Simulation summary

Crystal  System  Theory  Remark  Result
amorphous In-Ga-Zn-O (In:Ga:Zn = 5:1:6)  O atom (neighbours Zn at 1.90 Å (which has 3 O), Zn at 2.00 Å (4 O), In at 2.05 Å (4 O); 2.77 Å from the defect) at an O vacancy with one H 2.7 Å away (charge 0; as H on metal; the missing O was bonded to 1 In and 3 Zn; the metals nearest to the vacant site are Zn at 1.9 Å, Zn at 2.0 Å, In at 2.2 Å, Zn at 2.2 Å and Zn at 3.1 Å)  r2SCAN  a learned potential made the glass; it may ionize in a larger cell; this form is never the stable one in HSE06  s-projected atomic spin population (PAW sphere) 0.006 electrons; p-projected spin density integrated over the atomic PAW sphere 0.017 electrons
Re at the Cu/TiN coincidence phase boundary with (111) planes facing each other and Ti-terminated TiN  substituting on the most open Cu site, one solute atom per 0.66 nm², matched at 4:3 surface cells, rotated by 30°, TiN strained by -2.4% and -2.4%  r2SCAN  not checked against measurements; an idealized interface, with no sites tried inside the TiN  energy of the segregated solute minus that of the solute on a substitutional site in bulk Cu -1.17 eV